Computed values

AM05 gives ZrAu5Sb [P4/mmm] (at the lattice parameters of ZrPt5Sb) a computed band gap Eg of 0.00 eV.
PET-OMat-S (machine-learned potential) gives Sn2GePb5 [Pm] ((001) in-plane biaxial strain of +1.5%) (remark: without LO-TO splitting) a highest phonon wavenumber at q = 0 (without LO–TO splitting) of 156 1/cm.
HSE12 predicts that Nb6CN2 [P312] has a density of states within about 0.2 eV of the Fermi energy of 0.233 states/eV per atom, an isotropic shear modulus μ (Hill approximation) of 154.9 GPa, an aggregate Young's modulus Y (VRH) of 393.9 GPa, an elastic tensor component C11 of 495.9 GPa, an elastic tensor component C12 of 176.1 GPa and an elastic tensor component C13 of 182.2 GPa.
PBEsol gives Ba2SrLa3Ca6 [I4mm] a vL (polycrystal) of 3.037 km/s, an isotropic aggregate VS of 1.731 km/s and an elastic Debye temperature θD of 164.1 K.